* NH2/NH-terminated β-Si3N4(0001) (6.0 NH2 nm⁻², 6.0 NH nm⁻²), band of the twist of CH2 bonded to C and Si (mixed with the rock of CH3 bonded to C; one mode per cell) at the reacting site after the step N-H* + Si(nPr)(OMe)3 → N-Si(nPr)(OMe)2* + MeOH, simulation cell of 1.5 nm²: r2SCAN+rVV10 (remark: not checked against measurements; the product may have lower forms) IR intensity per cell with the field normal to the surface 13 km/mol
* SiO2(101) (α-cristobalite, 4.9 single silanols/nm²), band of the Si-O stretch of OH bonded to Si (the lower in wavenumber of 2 such; 2 modes per cell) at the reacting site after the step O-H* + Mo(NMe2)4 → O-Mo(NMe2)3* + HNMe2, simulation cell of 1.6 nm²: DFT (PBEsol) (remark: not checked against measurements; the product may have lower forms; rough, from few k-points) IR intensity per cell summed over both in-plane directions 240 km/mol
* clean Si(001)-2×1, band of the antisymmetric C-H stretch of CH3 bonded to Si (2 modes per cell) at the reacting site after the step SiH3CH3(g) → SiH2CH3* + H* (at the two atoms of one dimer (bare Si and bare Si)), 2.4 nm² cell: r2SCAN+rVV10 (remark: not checked against measurements; the product may have lower forms) IR intensity per cell with the field normal to the surface 3.0 km/mol
* W(110), with half a layer of O in threefold hollows (2×1), band of the rock of CH3 bonded to Si (mixed with the antisymmetric Si-C stretch of CH3 bonded to Si; the 2nd highest in wavenumber of 3 such; 2 modes per cell) at the reacting site after the step SiMe3(NMe2) → SiMe3* + NMe2*, 1.1 nm² cell: r2SCAN+rVV10 (remark: not checked against measurements; the product may have lower forms) IR intensity per cell with the field normal to the surface 7.1 km/mol
* amorphous InGaZnO4 surface model (OH coverage = 6.9 nm⁻²), band of the W-O stretch of O bonded to Ga and W (mixed with the Ga-O stretch of O bonded to Ga and W; one mode per cell) at the reacting site before the step O-H* + O-WF5* → (O)2WF4* + HF (earlier: WF6 binds at O-H and loses F as HF), simulation cell of 1.2 nm²: r2SCAN+rVV10 (remark: not checked against measurements; one small patch, and a learned potential made the glass) IR intensity per cell with the field normal to the surface 33 km/mol
* bare Ru(0001) surface, band of the skeletal bend at N bonded to two C and two Ru (mixed with the rock of CH3 bonded to N; symmetric Ru-N stretch of N bonded to two C and two Ru; the highest in wavenumber of 3 such; one mode per cell) at the reacting site before the step NMe2* → MeN=CH2* + H* (earlier: NMe2 is adsorbed alone), simulation cell of 1.0 nm²: rev-vdW-DF2 (remark: not checked against measurements) IR intensity per cell with the field normal to the surface 0.1 km/mol
* anatase TiO2(101), bare, band of the antisymmetric Mo-O stretch of O bonded to Mo and Ti (one mode per cell) at the reacting site after the step MoO2Cl* → MoO2* + Cl* (earlier: MoO2Cl2 dissociates at its bond to Cl), simulation cell of 1.2 nm²: DFT (PBEsol) (remark: not checked against measurements; the product may have lower forms) IR intensity per cell with the field normal to the surface 1.1 km/mol
* bare Ir(111) surface, band of the antisymmetric Mo-O stretch of O bonded to Ir and Mo (one mode per cell) at the reacting site before the step MoO2Cl* → MoO2* + Cl* (earlier: MoO2Cl2 dissociates at its bond to Cl), simulation cell of 1.0 nm²: DFT (PBEsol) (remark: not checked against measurements) IR intensity per cell with the field normal to the surface 0.0 km/mol